crystal; symmetry; case; method; remark; result
gas-phase Cl-loss channel [GeH2Cl2]⁺ → [GeH2Cl]⁺ + Cl; -; -; ωB97M-V//ωB97X-D3(BJ); not checked against measurements; 0 K dissociation energy 1.11 eV
Mo(110)/m-HfO2(010)/Mo(110) stack with 5.6 extra O atoms per nm²; -; "Hf atom (bonded to 7 O at 2.08 to 2.27 Å; 3.1 Å into the monoclinic HfO2(010) from the electrode's outer plane) in a stack"; LAK ΔSCF on r²SCAN geometries; "atoms' shifts narrowly missed their lab check; one small model of the interface; a final state screened by an electron from the metal, up to 1 eV under the poorly screened one; the shift's zero is unsure by a few tenths of an eV; the frozen core made Hf's shifts 21% too large in test molecules"; Hf 4f CLS vs. mean BE in m-HfO2(010) at 3–5.5 Å from the metal 0.02 eV
hydrolytic Si–N scission by liquid H2O in a Si(NH2)2F-NHSiH3 cluster representing silicon nitride; -; 4 additional explicit water molecules, pure water, associative mechanism; r²SCAN-D4/SMD//B3LYP-D4; "this method missed its lab check; ωB97M-V's Si-N barriers are far below those from measured etch rates"; "Gibbs free energy barrier at 25 °C (largest rise from the reactants or any preceding minimum) 45.0 kJ/mol; decadic logarithm of the Eyring–Polanyi rate per bond in s⁻¹ at 25 °C in neat water 4.9"
the reaction SiClF2* → SiF2* + Cl* on Si-terminated Mo3Si(110); -; -; harmonic transition-state theory on RPBE//rev-vdW-DF2; -; "log10 of the forward rate constant in s⁻¹ at 200 °C 9.1; log10 of the forward rate constant in s⁻¹ at 300 °C 9.8; log10 of the forward rate constant in s⁻¹ at 400 °C 10.3; log10 of the backward rate constant in site⁻¹ s⁻¹ at 300 °C and unit coverages 12.1"
NiAl; Pm-3m, cubic; H(i) migration, excl. tunneling effects; r²SCAN + harmonic transition-state theory; not checked against measurements; "log10 diffusivity (m²/s, T = 100 °C) -13.9; log10 diffusivity (m²/s, T = 400 °C) -10.5; log10 diffusivity (m²/s, T = 800 °C) -8.9; diffusion activation energy Q (from the slope of the Arrhenius plot at 400 °C) 0.57 eV; log₁₀ of the diffusivity prefactor in m²/s at 400 °C -6.2"
otherwise H-covered 4H-SiC(0001) with bilayer steps; -; "reaction SiH2Cl2(g) → SiHCl2* + H* (dissociative adsorption; SiHCl2 goes to the C atom and H to the Si atom) at an atom of a step's edge and a top atom bonded to it (bare C and bare Si), 2.62 nm² cell"; transition-state theory on r²SCAN+rVV10; this method missed its lab check on barriers; "base-10 logarithm of the per-site rate (s⁻¹, per free site) of barrier crossing from the gas at 1 Torr and 1100 °C 2.1; base-10 logarithm of the per-site rate (s⁻¹, per free site) of barrier crossing from the gas at 1 Torr and 1350 °C 2.1; base-10 logarithm of the per-site rate (s⁻¹, per free site) of barrier crossing from the gas at 1 Torr and 1600 °C 2.1; log10 of the surface reaction rate constant in s⁻¹, starting from the adsorbed state, at 1100 °C 10.9; log10 of the surface reaction rate constant in s⁻¹, starting from the adsorbed state, at 1350 °C 11.1; log10 of the surface reaction rate constant in s⁻¹, starting from the adsorbed state, at 1600 °C 11.2"
acid hydrolysis of the Si–N bond in the silicon nitride cluster model Si(NH2)2F-NHSiH3 by H3O⁺ in aqueous solution; -; extra explicit waters: 4, etchant: 1 M, mechanism: associative; PBE0-D3(BJ)/SMD//B3LYP-D4; "this method missed its lab check; probably overstates the barrier, as another protonated group would leave first; ωB97M-V's Si-N barriers are far below those from measured etch rates"; "Gibbs free energy barrier at 25 °C (largest rise from the reactants or any preceding minimum) 30.2 kJ/mol; common logarithm of the transition-state theory (TST) rate per bond per second in 1 molar etchant at 25 °C 7.5"
gas-phase dissociative electron attachment e⁻ + AlH2(NEt2) → AlH(NEt2)⁻ + H; -; -; CCSD(T)//ωB97X-D3(BJ); not checked against measurements; 0 K thermochemical threshold energy 2.51 eV